Calculated properties

amorphous InGaZnO4, O atom (bonded to 1 In and 2 Ga at 1.80 to 2.15 Å), defect-free, quenched sample 6 by LAK on r²SCAN geometries (remark: such values missed their lab check; a learned potential made the glass) => ¹⁷O quadrupolar coupling constant C_Q 4.08 MHz